Simulation summary

WMoSeTe3 (Pmn21), sheet, 1 layer; rVV10; energy of cleavage 0.46 J/m²
RbKCuAs (Ama2); r2SCAN; G$_{VRH}$ 8.91 GPa; aggregate Young's modulus Y (VRH) 23.55 GPa; Poisson's ratio ν$_H$ in the Hill approximation 0.321; longitudinal sound velocity v$_l$ (polycrystalline) 3.024 km/s; transverse sound velocity v$_t$ of the polycrystalline aggregate 1.552 km/s; Debye temperature from elastic constants 167.5 K
GaAlAs2 (P1), neutral Al vacancy (site 1 of 3), 24-atom cell, from the pure elements; r2SCAN (remark: doubtful); ΔE$_f$ 4.14 eV
Mg$_3$Cd$_3$S$_5$Te (Cm), P replacing S (P$_{\mathrm{S}}$) (site 3 of 5), substitution level 1/15; r2SCAN; substitution energy E$_{sub}$ 2.57 eV
V$_2$MoPd(110) (P4/mmm), 8.7 Å thick film; r2SCAN; electron work function 4.57 eV
ZrTi6N7 (I4/mmm); HSE12s; DOS within ~0.4 eV of E$_F$ 0.338 states/eV per atom
ordered CoGe$_{0.2}$Si$_{0.8}$ (P4/m); PBEsol; formation energy per atom -0.43 eV/atom
TaTi5O12 (C2/m); GFN1-xTB (tight binding); DOS within ~0.4 eV of E$_F$ 0.862 states/eV per atom
Fe5Sb4 (I4/m); PBEsol; average volume per atom 17.1 Å3/atom
Ca$_2$ScO$_3$(001) (Immm), 14.8 Å thick film; HSE03; electron work function 3.41 eV
Cs2AgF5 (P4/mmm); HISS; calculated largest E$_g$ near the Fermi energy 3.768 eV; calculated gap between the highest occupied and lowest unoccupied levels 2.397 eV
ordered Sn$_{0.25}$Ge$_{0.75}$O$_2$ (P2/m), neutral vacant Ge site (Va$_{\mathrm{Ge}}$) (site 1 of 2), 48-atom supercell; r2SCAN+D3(BJ); net spin magnetization integrated over the cell 4 μ_B; max. atomic spin moment m$_s$ 0.747 μ_B
ScIrO$_4$(010) (P2$_1$/c), 7.6 Å thick film; r2SCAN+rVV10; surface energy γ 1.90 J/m²
RuAuZn2 (P4/mmm), neutral Zn-on-Au antisite, 32-atom cell, from the pure elements; PET-MAD-S 1.6 (machine-learned potential); ΔE$_f$ -0.03 eV
NiAs-type TiS, vanadium replacing Ti, substitution level 1/18; HSE06; substitution energy E$_{sub}$ 1.14 eV
YNpSb2 (P4/mmm), Zr substituting for Np, 1 in 8; PBEsol; substitution energy E$_{sub}$ -1.45 eV
SrNiAl$_2$(11-20) (R-3m), 10.4 Å thick film; PBEsol; electron work function 3.64 eV
Ca$_8$N$_4$Se (I-4m2), neutral Se self-interstitial (Se$_{\mathrm{i}}$), 26-atom supercell; r2SCAN; calculated largest E$_g$ near the Fermi energy 0.312 eV; calculated gap between the highest occupied and lowest unoccupied levels 0.000 eV
Sc2PtPd (Fm-3m), (110) surface, 11.5 Å film; HSE06 (remark: doubtful: it includes the strain energy of another functional's geometry); surface energy γ 1.27 J/m²
FeCoPt(110) (I4mm), 7.6 Å thick film; HSE06; calculated band gap E$_g$ 0.00 eV
Ti$_2$VC$_3$(100) (I4/mmm), 7.5 Å thick film; r2SCAN; average nearest-neighbour interatomic distance 2.041 angstrom; distance between the top and bottom atomic planes of the slab 6.096 angstrom; shortest nearest-neighbor distance 1.955 angstrom
B-Nb$_2$O$_5$ (C2/c), vanadium replacing Nb, 12.5% V-doped; DD-r2SCANH; calculated largest E$_g$ near the Fermi energy 4.227 eV; calculated gap between the highest occupied and lowest unoccupied levels 4.227 eV [experiment: undoped Nb2O5 (phase not stated): band gap 3.4 eV (approximate)]
TiVNi$_2$Si$_2$Ge$_2$ (Fmmm); MACE-MPA-0 (machine-learned potential) (remark: doubtful: it relaxed to a cell whose proportions differ from the given one's by over 8%); G$_{VRH}$ 47.58 GPa; aggregate Young's modulus Y (VRH) 129.8 GPa; highest phonon frequency at q = 0 for the cell used in the calculation 349.6 cm^-1; mixing energy relative to TiVNi$_2$Si$_4$ and TiVNi$_2$Ge$_4$ in the I4/mmm structure 27.05 meV/atom; Poisson's ratio ν$_H$ in the Hill approximation 0.364; longitudinal sound velocity v$_l$ (polycrystalline) 5.788 km/s
Nb$_2$VPt (P4$_2$/mmc), Hf replacing vanadium (Hf$_{\mathrm{V}}$), substitution level 1/8; SOGGA11; DOS within ~0.4 eV of E$_F$ 1.119 states/eV per atom; max. atomic spin moment m$_s$ 0.003 μ_B